Simulation summary

We ran DFT-PBEsol on rock salt TbTe and found that its magnetic moment per atom is 2.75 μB per atom. We ran DFT-PBEsol on vacancy-ordered double perovskite Cs2SnCl6 (Fm-3m) and found that its ε_s is 6.1. When Co substituting for Cu in CuSe2 (Pa-3) (1 in 8) is calculated with PET-OMat-S (machine-learned potential), the substitutional energy is -0.72 eV. We ran SCAN on the point defect F_O (next to 2 Hf) in HfO4Zr (P-4m2) (F doping level: 25%) (remark: doubtful) and found that its cell spin magnetic moment is 0.143 μ_B and its maximum local spin moment is 0.092 μ_B.